Simulation summary

formula, space group, system, theory, remark, ¹⁷O A_iso [MHz], ¹⁷O dipolar hyperfine coupling T (A∥ = a_iso + 2T) [MHz], CQ(¹⁷O) [MHz], ∫(ρ↑ − ρ↓) dV over the atom's Voronoi cell [electrons]
HZO (HfZrO4), No. 7, "C–La complex (CO–LaHf), polar orthorhombic phase, Hf and Zr in alternate (001) planes, charge 0, spin 1/2, on the O site with 2 Hf and 2 Zr at a mean 2.19 Å, about C1 symmetry, nucleus: O with 1 C at 1.40 Å, 1 Hf at 2.30 Å and 2 Zr at 2.30 Å, 1.4 Å from the atom with the most spin", DD-PBE0 on HSE06 geometries, this charge is never the stable one, -13.3, -22.6, -6.96, 0.134
monoclinic gallium oxide, -, "Fe–Ge complex (FeGa–GeGa), charge +1, spin 5/2, on the Ga site with 4 O at a mean 1.84 Å and the Ga site with 6 O at a mean 2.00 Å, about C1 symmetry, nucleus: O with 3 Ga at 1.85 to 2.09 Å and 1 Fe at 2.10 Å, 2.1 Å from the atom with the most spin", PBEsol on HSE06 geometries, -, -10.0, -2.67, -2.71, 0.090